Computed values

Compound & Space group & System & Method & Result \\
\hline
tetragonal PbHgZnTe$_{3}$ & #107 & at a pressure of 1 GPa & vdW-DF3-opt2 & density of states within about 0.2 eV of the Fermi level 0.507 states/eV per atom \\
rhombohedral Mg$_{4}$Pt$_{2}$PdIn & #166 & in the Mg$_{4}$Pt$_{2}$PdAg lattice & SOGGA11 & density of states within about 0.2 eV of the Fermi level 0.274 states/eV per atom \\
cubic perovskite BaNbO$_{3}$ & #221 & -0.5% equibiaxial strain in (111) & SCAN+rVV10 & density of states within about 0.2 eV of the Fermi level 0.247 states/eV per atom; energy relative to the unstrained cell 0.751 meV/atom; mean in-plane stress, positive in tension -1.608 GPa \\
cubic AuGeSb & #216 & under uniaxial strain of +1% in the [110] direction & r²SCAN-L & density of states within about 0.2 eV of the Fermi level 0.279 states/eV per atom; mean Fermi velocity 7.281 10⁵ m/s; energy relative to the unstrained cell 0.221 meV/atom; uniaxial stress, positive in tension 0.279 GPa \\
TaVSi2As2 & P4mm & +3.6% biaxial strain in the (110) plane, other dimensions held & HSE06 & density of states within about 0.2 eV of the Fermi level 0.184 states/eV per atom; energy relative to the unstrained cell 48.90 meV/atom; mean in-plane stress, positive in tension 13.12 GPa \\
hexagonal Zr$_{3}$Ti$_{3}$Sn$_{2}$Ge & #189 & - & HISS+SOC & density of states within about 0.2 eV of the Fermi level 0.427 states/eV per atom \\
AlB3N3As & Pm & - & HSE06 & density of states within about 0.2 eV of the Fermi level 0.101 states/eV per atom \\
cubic PdNi$_{3}$S$_{4}$ & #215 & - & SOGGA & density of states within about 0.2 eV of the Fermi level 0.887 states/eV per atom \\